| compound | symmetry | system | theory | remark | substitutional energy [eV] |
|---|---|---|---|---|---|
| Pd4Zn2GaSn | P4/mmm, no. 123 | Al_Zn (14-fold site), 1 in 8 | r²SCAN+rVV10 | doubtful: it includes the strain energy of another functional's geometry | -0.4 |
| FePtCu2 | I-4m2, no. 119 | Ag_Pt, 1 in 8 | MACE-MPA-0 (machine-learned potential) | - | 1.4 |
| Co2AlSi2 | P-3m1, no. 164 | In_Al, 1 in 9 | r2SCAN meta-GGA | - | 2.2 |
| ZrTe3 | P2_1/m, no. 11 | Se_Te (site 3 of 3), 1 in 24 | rVV10 | - | -0.3 |
| InGa2Al2Sb5 | Cm, no. 8 | Mg_Ga (site 1 of 2), 1 in 6 | DFT (PBEsol) | doubtful | 0.1 |
| kesterite Cu2ZnGeS4 | I-4 | Sc substituting for Zn, 1 in 5 | PET-OMat-S (machine-learned potential) | - | -1.6 |
| Ba3Pd2Zn4 | C2/m | Mg substituting for Zn (next to 1 Pd and 2 Zn), 1 in 12 | DFT (PBEsol) | - | 0.4 |
| Nb5Si3 | Fmmm, no. 69 | Bi_Si (site 3 of 3), 1 in 12 | vdW-DF2 | - | 4.3 |
| Ag3NO3Se | R3c, no. 161 | Br_Se, 1 in 4 | DFT (PBEsol) | - | 4.2 |
| Li2TiTeO6 | R3, no. 146 | Cd_Li (3-fold site), 1 in 8 | HSE06 hybrid DFT | doubtful: it includes the strain energy of another functional's geometry | 3.8 |
| RhSbSe | P2_13, no. 198 | Sn_Sb, 1 in 16 | r2SCAN meta-GGA | doubtful | 0.8 |
| LaIrPtGa2 | Cmme | Sn substituting for Ga (5-fold site), 1 in 12 | AM05 | doubtful: it includes the strain energy of another functional's geometry | 0.6 |
| MgTl2SnS4 | I-42m, no. 121 | Bi_Sn, 1 in 4 | DFT (PBEsol) | - | 1.6 |
| Gd3InO6 | R-3 | Zn substituting for In (site 2 of 2), 1 in 4 | PET-OMat-S (machine-learned potential) | - | 1.4 |
| Hg2GeSiAs4 | I-4 | Ag substituting for Hg (site 1 of 2), 1 in 8 | r2SCAN meta-GGA | - | 0.5 |
| Zr2WGe2 | P4/mbm, no. 127 | Nb_Zr, 1 in 12 | PET-OMAD-S (machine-learned potential) | - | 0.9 |
| wurtzite MgTe | - | Y_Mg, 1 in 24 | mBEEF | doubtful: it includes the strain energy of another functional's geometry | 0.8 |
| SrZnO2 | Pna2_1, no. 33 | H_O (site 1 of 2), 1 in 16 | DFT (PBEsol) | doubtful: the cells may differ in a second way, such as a distortion that only some of them made, so their differences needn't come from the stated change | 4.3 |
| PtTe | R-3m, no. 166 | Se_Pt, 1 in 14 | DFT-LDA | doubtful: it includes the strain energy of another functional's geometry | 1.0 |
| Ge9Si5 | Cm, no. 8 | P_Si (site 2 of 5), 1 in 15 | PET-OMat-S (machine-learned potential) | - | 0.1 |
| ZrO2 | P42/nmc | Zn substituting for Zr, 1 in 8 | r2SCAN meta-GGA | doubtful: it includes the strain energy of another functional's geometry | 11.0 |
| Y5Pt2Ag | Fmmm, no. 69 | Ir_Pt, 1 in 8 | HSE06 hybrid DFT | - | 0.6 |
| Hf2NiAl3 | P6_3/mmc, no. 194 | Mo_Hf, 1 in 12 | r2SCAN meta-GGA | - | 0.4 |
| TiGeO4 | Cmmm, no. 65 | Ga_Ge, 1 in 4 | r2SCAN meta-GGA | - | 1.2 |